DFT results

HSE06 hybrid DFT predicts that the AlBN2 (11-20) surface in R3m (8.5 Å thick) has a surface energy of 1.3 J/m².

WC predicts that the ZnCd2MgS4 (11-20) surface in R3m (4.0 Å thick) (remark: doubtful: it includes the strain energy of another functional's geometry) has a surface energy of 0.4 J/m².

PET-MAD-S 1.6 (machine-learned potential) predicts that the (111) surface of L12 TaRh3 in Pm-3m (11.1 Å film) has a surface energy of 2.6 J/m².

MS0 gives the (11-20) surface of SrSnS3 in R-3 (6.8 Å film) (remark: doubtful: it includes the strain energy of another functional's geometry) a surface energy of 0.3 J/m².

HSE06 hybrid DFT gives the (110) surface of SrGaBi in Pnma (8.4 Å film) (remark: doubtful: it includes the strain energy of another functional's geometry) a surface energy of 0.5 J/m².

r2SCAN+rVV10 gives the Sc3C (11-20) surface in R-3m (8.2 Å thick) (remark: doubtful: it includes the strain energy of another functional's geometry) a surface energy of 1.7 J/m².

r2SCAN+rVV10 predicts that the Al3AsSb2 (100) surface in I-4m2 (6.4 Å thick) has a surface energy of 0.8 J/m².

HSE06 hybrid DFT predicts that the Zn2Cu4Y3 (110) surface in C2/m (11.6 Å thick) (remark: doubtful: it includes the strain energy of another functional's geometry) has a surface energy of 1.2 J/m².

r2SCAN meta-GGA predicts that the Sc2SbSe (001) surface in Pnma (20.2 Å thick) has a surface energy of 1.3 J/m².

r2SCAN meta-GGA predicts that the CoCa2TeO6 (010) surface in P21/c (8.4 Å thick) has a surface energy of 1.2 J/m².

r2SCAN meta-GGA predicts that the AlNiPdTi (110) surface in F-43m (6.4 Å thick) has a surface energy of 1.7 J/m².

DFT (PBEsol) predicts that the CoIr2Ti4 (0001) surface in R-3m (13.8 Å thick) has a surface energy of 1.6 J/m².

DFT (PBEsol) gives the InPdTiZr (110) surface in P4mm (8.5 Å thick) a surface energy of 1.5 J/m².

HSE06 hybrid DFT gives the ZnCoFe (100) surface in I4mm (11.4 Å thick) (remark: doubtful: it includes the strain energy of another functional's geometry) a surface energy of 1.8 J/m².

MS-B86bl gives the (010) surface of MoPd5 in Cmmm (11.6 Å film) (remark: doubtful: it includes the strain energy of another functional's geometry) a surface energy of 1.5 J/m².

HISS predicts that the CdMgSSe (010) surface in Cm (10.4 Å thick) (remark: doubtful: it includes the strain energy of another functional's geometry) has a surface energy of 0.4 J/m².